| compound | system | method | remark | result |
|---|---|---|---|---|
| amorphous Ga2O3 | Ga atom (bonded to 4 O; 3.40 Å from the defect) at interstitial H (charge -1; as a hydroxyl; nearest metals Ga at 2.4 Å, Ga at 2.6 Å, Ga at 2.8 Å, Ga at 2.8 Å and Ga at 2.9 Å) | r²SCAN | such values missed their lab check; a learned potential made the glass; metals trap two of the electrons | quadrupole coupling C_Q of ⁷¹Ga -17.4 MHz; field-gradient asymmetry η 0.69 |
| amorphous In-Ga-Zn oxide (In:Ga:Zn = 1:4:1) | Ga atom (bonded to 4 O; 3.30 Å from the defect) at interstitial H (charge -1; as a hydroxyl; nearest metals Ga at 2.4 Å, In at 2.4 Å, Ga at 2.5 Å, Zn at 2.6 Å and Ga at 2.7 Å) | HSE06 on r2SCAN geometries | such values missed their lab check; a learned potential made the glass; metals trap two of the electrons, and in HSE06 such forms are almost never as stable as charge +1; the sign means little, as η is near 1 | quadrupole coupling C_Q of ⁷¹Ga 14.6 MHz |